DFT results

Q: What does DFT (r2SCAN) give for a Zn atom (bonded to 4 O; 2.78 Å from the defect) at interstitial H (charge -1; as a hydroxyl; nearest metals Zn at 2.2 Å, In at 2.4 Å, In at 2.6 Å, Zn at 2.7 Å and Zn at 2.8 Å) in amorphous In-Ga-Zn oxide (In:Ga:Zn = 2:1:3) (remark: not checked against measurements; a learned potential made the glass; it may ionize in a larger cell; metals trap two of the electrons, and in HSE06 such forms are almost never as stable as charge +1; without the cell's charged background, about 0.2 eV higher per unit of positive charge; with the core hole its sign may differ)?
A: The Zn 1s binding energy shift in the initial-state approximation, relative to the Zn mean in the pristine film is -0.28 eV and the change in the atom's initial-state Zn 1s binding energy on introducing the defect is -0.01 eV.

Task: estimate the DFT (r2SCAN) result for a Zn atom (bonded to 4 O; 3.69 Å from the defect) at an O vacancy (charge 0; the missing O was bonded to 2 Ga and 1 Zn; nearest metals Ga at 1.5 Å, Ga at 1.5 Å, Zn at 2.1 Å, Zn at 3.0 Å and Zn at 3.4 Å) in amorphous Ga-Zn-O with Ga:Zn = 1:5 (remark: not checked against measurements; a learned potential made the glass; with the core hole its sign may differ).
Answer: Zn 1s binding energy shift in the initial-state approximation, relative to the Zn mean in the pristine film 0.22 eV and change in the atom's initial-state Zn 1s binding energy on introducing the defect -0.01 eV

Task: estimate the DFT (r2SCAN) result for a Zn atom (bonded to 5 O; to 4 O without the defect; 3.71 Å from the defect) at an O vacancy holding one H (charge -1; as H on metal; the missing O was bonded to 2 In and 1 Zn; nearest metals In at 1.7 Å, Zn at 1.8 Å, In at 2.6 Å, Zn at 2.8 Å and In at 3.0 Å) in amorphous In-Zn-O with In:Zn = 1:5 (remark: not checked against measurements; a learned potential made the glass; it may ionize in a larger cell; metals trap two of the electrons, and in HSE06 such forms are almost never as stable as charge +1; without the cell's charged background, about 0.2 eV higher per unit of positive charge; with the core hole its sign may differ).
Answer: Zn 1s binding energy shift in the initial-state approximation, relative to the Zn mean in the pristine film -0.32 eV and change in the atom's initial-state Zn 1s binding energy on introducing the defect -0.14 eV

Task: estimate the DFT (r2SCAN) result for a Zn atom (bonded to 4 O; 3.44 Å from the defect) at an O vacancy with one H 2.9 Å away (charge -1; as H on metal; the missing O was bonded to 4 Zn; the metals nearest to the vacant site are Zn at 1.5 Å, Zn at 1.6 Å, Zn at 1.8 Å, Zn at 2.3 Å and Zn at 3.2 Å) in amorphous In-Zn-O with In:Zn = 1:2 (remark: not checked against measurements; a learned potential made the glass; it may ionize in a larger cell; metals trap two of the electrons, and in HSE06 such forms are almost never as stable as charge +1; without the cell's charged background, about 0.2 eV higher per unit of positive charge; with the core hole its sign may differ).
Answer: Zn 1s binding energy shift in the initial-state approximation, relative to the Zn mean in the pristine film -0.21 eV and change in the atom's initial-state Zn 1s binding energy on introducing the defect 0.07 eV

Q: What does DFT (r2SCAN) give for a Zn atom (neighbours O at 1.93, 1.95, 2.02 and 2.02 Å; nearest metal Zn at 2.77 Å) in amorphous In-Ga-Zn-O (In:Ga:Zn = 1:3:6) (quenched structure 7, no defects) (remark: not checked against measurements; a learned potential made the glass)?
A: The Zn 1s binding energy shift in the initial-state approximation, relative to the Zn mean in the pristine film is 0.15 eV.

Task: estimate the DFT (r2SCAN) result for a Zn atom (bonded to 4 O; 3.03 Å from the defect) at an O vacancy holding one H (charge -1; as H on metal; the missing O was bonded to 3 In and 1 Zn; nearest metals In at 2.1 Å, In at 2.1 Å, In at 2.4 Å, Zn at 2.4 Å and Zn at 3.0 Å) in amorphous InGaZnO4 (remark: not checked against measurements; a learned potential made the glass; it may ionize in a larger cell; metals trap two of the electrons, and in HSE06 such forms are almost never as stable as charge +1; without the cell's charged background, about 0.2 eV higher per unit of positive charge; with the core hole its sign may differ).
Answer: Zn 1s binding energy shift in the initial-state approximation, relative to the Zn mean in the pristine film 0.23 eV and change in the atom's initial-state Zn 1s binding energy on introducing the defect 0.08 eV

Q: What does DFT (r2SCAN) give for a Zn atom (bonded to 4 O; 3.27 Å from the defect) at interstitial H (charge -1; as H on metal; nearest metals Zn at 1.6 Å, Zn at 1.8 Å, Ga at 2.9 Å, Zn at 3.2 Å and Zn at 3.3 Å) in amorphous Ga-Zn oxide (Ga:Zn = 1:1) (remark: not checked against measurements; a learned potential made the glass; usually not the lowest form at this charge; without the cell's charged background, about 0.2 eV higher per unit of positive charge; with the core hole its sign may differ)?
A: The Zn 1s binding energy shift in the initial-state approximation, relative to the Zn mean in the pristine film is 0.13 eV and the change in the atom's initial-state Zn 1s binding energy on introducing the defect is -0.09 eV.

Q: What does DFT (r2SCAN) give for a Zn atom (neighbours O at 1.98, 2.00 and 2.03 Å; H at 1.59 Å; nearest metal Zn at 2.92 Å; 1.59 Å from the defect) at an O vacancy holding one H (charge -1; as H on metal; the missing O was bonded to 1 In and 3 Zn; nearest metals In at 1.7 Å, Zn at 1.9 Å, Zn at 2.0 Å, Zn at 2.2 Å and Zn at 3.1 Å) in amorphous In-Zn-O with In:Zn = 1:3 (remark: not checked against measurements; a learned potential made the glass; it may ionize in a larger cell; metals trap two of the electrons, and in HSE06 such forms are almost never as stable as charge +1; without the cell's charged background, about 0.2 eV higher per unit of positive charge; with the core hole its sign may differ)?
A: The Zn 1s binding energy shift in the initial-state approximation, relative to the Zn mean in the pristine film is 0.45 eV and the change in the atom's initial-state Zn 1s binding energy on introducing the defect is 0.19 eV.